CoRuCu2Al8 intermetallic (I4/mmm); DFT-PBE (remark: doubtful: it includes the strain energy of another functional's geometry); mixing enthalpy with respect to P4/mmm RuCuAl4 and P4/mmm CoCuAl4 6.856 meV atom⁻¹